DFT results

HfGeSi4N8 (R3m) ((10-10) biaxial strain, ε = -1%) was studied in optB88-vdW, where its harmonic average of the effective mass of holes over crystal directions equals 0.717 m₀.

Within PBE, ordered Si0.5Sn0.5 (Cm) ((010) biaxial strain, ε = +1%) is found to have a mean density of states in a window of roughly ±0.2 eV centred on EF of 0.062 states/eV per atom, an energy difference ΔE with respect to the unstrained lattice of 2.006 meV per atom and an average in-plane normal stress (+ tensile, − compressive) of 1.087 GPa.